Calculated properties

Within r²SCAN+U, CuBa$_3$Sb$_2$O$_9$ in C2/m, No. 12 is found to have a largest magnetic moment from the spin density integrated over an atomic sphere of 0.75 Bohr magnetons. Within r²SCAN, SrRhP$_2$O$_8$ in C2/m, No. 12 is found to have a largest magnetic moment from the spin density integrated over an atomic sphere of 0.42 Bohr magnetons. Within r²SCAN, Cr$_4$AsP$_3$ in Pmm2, No. 25 is found to have a largest magnetic moment from the spin density integrated over an atomic sphere of 2.61 Bohr magnetons and an energy of the most stable non-altermagnetic spin configuration with respect to the most stable altermagnetic one of -4.3 meV per magnetic atom. Mn2CoRh9 in P4/mmm was studied in r²SCAN, where its largest magnetic moment from the spin density integrated over an atomic sphere equals 3.71 Bohr magnetons. FeC$_6$H$_2$O$_4$N$_2$·2H$_2$O in P-1, No. 2 was studied in r²SCAN+rVV10, where its largest magnetic moment from the spin density integrated over an atomic sphere equals 3.64 Bohr magnetons. Within r²SCAN, Al$_4$Ni$_3$Mn in Pmmm, No. 47 is found to have a largest magnetic moment from the spin density integrated over an atomic sphere of 2.76 Bohr magnetons. Li3PtO4 in P2/c was studied in r²SCAN, where its largest magnetic moment from the spin density integrated over an atomic sphere equals 0.27 Bohr magnetons. CrInBr$_6$ in C2, No. 5 was studied in r²SCAN+U+rVV10, where its largest magnetic moment from the spin density integrated over an atomic sphere equals 2.90 Bohr magnetons. FeN$_2$H$_6$PO$_4$ in P2$_1$/c, No. 14 was studied in r²SCAN+U, where its largest magnetic moment from the spin density integrated over an atomic sphere equals 4.03 Bohr magnetons and its energy of the most stable non-altermagnetic spin configuration with respect to the most stable altermagnetic one equals -7.2 meV per magnetic atom. Pu$_2$ThCs$_3$Te$_6$ in C2/m, No. 12 was studied in r²SCAN+rVV10, where its largest magnetic moment from the spin density integrated over an atomic sphere equals 5.27 Bohr magnetons. Within r²SCAN, CoCeC$_2$ in Cc, No. 9 is found to have a largest magnetic moment from the spin density integrated over an atomic sphere of 0.68 Bohr magnetons and an energy of the most stable non-altermagnetic spin configuration with respect to the most stable altermagnetic one of -10 meV per magnetic atom. TiCoKS$_3$ in P2$_1$/m, No. 11 was studied in r²SCAN, where its largest magnetic moment from the spin density integrated over an atomic sphere equals 1.74 Bohr magnetons.